* PdNi2Sb4(001) slab (space group C2/m, no. 12), 10.6 Å film: PBE density of states within about 0.2 eV of the Fermi level 0.571 states/eV per atom
* Si2GeSn (space group P3m1, no. 156), Mg incorporated on the Sn sublattice (Mg_{Sn}), 25% Mg: PBEsol lattice constant a 3.917 Å, lattice constant c 6.964 Å, mean distance from the doped site to its 4 nearest neighbours 2.562 Å, change in volume per atom -2.901 %
* InSb3Se2Te4 (space group Cm, no. 8): HSE06@PBE computed smallest direct gap 0.902 eV
* In5GaAl2As8 (space group Pm): PBEsol energy of mixing from Ga3AlAs4 and In3AlAs4 in the Pm structure 2.481 meV/atom
* ZrTiO4 (space group P2/c), (001) surface, 10.3 Å film: r2SCAN electron affinity 3.75 eV
* Cr2Nb2CN (space group P4mm, no. 99), Fe incorporated on the Cr sublattice (Fe_{Cr}) (next to 1 C), 1 in 8: PBEsol lattice constant a 3.035 Å, lattice constant c 7.204 Å, mean distance from the doped site to its nearest neighbour 1.932 Å, change in volume per atom -0.247 %
* Mg3ZnN (space group R-3m), neutral N-on-Zn antisite, 40-atom cell: PBE mean outward shift of the defect site's first shell of neighbours 0.041 Å, largest shift of a host atom 0.107 Å
* HfPbSi3O9 (space group P-6c2, no. 188): LDA computed band gap 3.55 eV
* TiMoS2Se2 (space group P3m1), neutral S vacancy (site 2 of 4), 36-atom cell: LDA density of states within about 0.4 eV of the Fermi level 0.342 states/eV per atom
* ZnMg3O4 (space group Pm-3m, no. 221), neutral Zn vacancy defect (v_{Zn}), 32-atom cell, from the pure elements: RPBE (remark: doubtful: it includes the strain energy of another functional's geometry) formation energy 3.97 eV
* BaNiSe2 (space group R-3m), neutral Se vacancy, 32-atom cell: PBE net spin moment of the cell 4.005 μB, largest spin moment on one atom 1.222 μB
* Ta5NbC3N3 (space group Imm2), neutral C-on-N antisite (next to 5 Ta), 36-atom cell, from the pure elements: PET-MAD-S 1.6 (machine-learned potential) formation energy 2.07 eV
* MoNbS4 (space group P-3m1, no. 164), neutral Mo vacancy defect (v_{Mo}), 36-atom cell, from the pure elements: PBE+D3(BJ) formation energy 6.33 eV
* AlSc2YN4 (space group P2/m, no. 10), Sr incorporated on the Y sublattice (Sr_{Y}), 1 in 4: MACE-MPA-0 (machine-learned potential) substitution energy 3.42 eV
* HfNbIr2O8 (space group C2/m): vdW-DF2 density of states within about 0.4 eV of the Fermi level 0.302 states/eV per atom
* scheelite-type LuVO4 (space group I41/a): PBEsol formation energy -3.05 eV per atom
* CaRbCl3 (space group Pm-3m, no. 221): LDA lattice constant a 5.222 Å, density 2.704 g/cm³, mean distance to the nearest neighbour 2.827 Å, mean distance from Ca to its 6 nearest neighbours 2.611 Å
* BeGeAs2 (space group P3m1), (11-20) surface, 9.5 Å film: rSCAN (remark: doubtful: it includes the strain energy of another functional's geometry) surface energy 0.71 J/m²
* Ti2Zr4NbHfSi8 (space group Pm, no. 6): WC density of states within about 0.4 eV of the Fermi level 0.380 states/eV per atom
* AlGa3N2P2(010) slab (space group Cm, no. 8), 3.5 Å film: HSE06@PBE computed smallest direct gap 3.666 eV
* GeSi3O8 (space group C2/m, no. 12), N incorporated on the O sublattice (N_{O}) (site 2 of 3), 4.17% N: PBEsol net spin moment of the cell 1 μB, largest spin moment on one atom 0.541 μB
* galena (PbS) (space group Fm-3m), (001) surface, 8.8 Å film: HSE06@PBE ionization potential 4.69 eV [experimental value: PbS (Fm-3m): ionisation energy 5 eV (photoemission threshold)]
* CoNiGeSi (space group Pmm2): SevenNet-0 (machine-learned potential) (remark: doubtful: it relaxed to a cell whose proportions differ from the given one's by over 8%) shear modulus (Hill average) 47.62 GPa, Young's modulus (Hill average) 131.8 GPa, Poisson's ratio (Hill average) 0.384, longitudinal speed of sound in a polycrystal 5.835 km/s, transverse speed of sound in a polycrystal 2.535 km/s, elastic Debye temperature 370.0 K
* NbTaHfC3 (space group P3m1, no. 156): PBEsol (remark: without LO-TO splitting) highest zone-center phonon frequency 656 cm⁻¹